Rb2Ir3Pt7Si5 [C2]
functional: DFT-PBEsol
formation energy: -0.4 eV atom⁻¹

Sr₃ScIrO₆ [R3̄c]
functional: DFT-r2SCAN
mean atomic volume: 14 Å^3/atom

FeRh₃ [Pm3̄m], neutral vacancy on the Fe sublattice, under iron-rich conditions
functional: DFT-r2SCAN
E_f: 2.4 eV

Zr6Pb2C3Bi4 [C2/m]
functional: SCAN
volumetric mass density: 8.97 g/cm³
DOS at the Fermi level: 0.39 per eV per atom

TaNi13Pd2Al4 [P4/mmm]
functional: DFT-r2SCAN
volumetric mass density: 9.01 g/cm³
formation energy with respect to competing phases: 31 meV atom⁻¹
cohesive energy: 4.98 eV atom⁻¹
DOS at the Fermi level: 0.55 per eV per atom

LiBaSb [P63/mmc]
functional: DFT-r2SCAN
total magnetic moment per atom: 0.0 μB/atom

Bi2Be2SiO7 [P-421m]
functional: r²SCAN+rVV10
formation energy: -2.4 eV atom⁻¹

Cu₂ZnTiS₄ [P4̄2m]
functional: DFT-HSE06
formation energy: -0.8 eV atom⁻¹

Zr₅PbB₈Bi [P3m1]
functional: r²SCAN+rVV10
formation energy: -0.9 eV atom⁻¹

α-PbO2-type titanium dioxide
functional: r²SCAN+rVV10
elastic shear modulus: 96 GPa
Young's modulus: 253 GPa
experimental value: TiO2 (phase not stated): shear modulus 112 GPa; TiO2 (tetragonal): Young's modulus 280 GPa

CaNdAlO₄ [Cmmm]
functional: DFT-r2SCAN
volumetric mass density: 5.56 g/cm³
formation energy with respect to competing phases: 21 meV atom⁻¹
experimental value: CaNdAlO4 (K2NiF4 type, I4/mmm): density 5.52 g/cm³

LaRuGaN [P4/nmm]
functional: DFT-PBEsol
total magnetic moment per atom: 0.0 μB/atom